TiCu2Al in Fm-3m, Sb incorporated on the Cu sublattice, 1 in 16 by hybrid DFT (HSE06) (remark: doubtful: it includes the strain energy of another functional's geometry) => substitution energy 1.88 eV
CaIrNiP2 in I-4m2, Te incorporated on the P sublattice, 1 in 10 by r2SCAN+rVV10+SOC (remark: doubtful: it includes the strain energy of another functional's geometry) => substitution energy 1.35 eV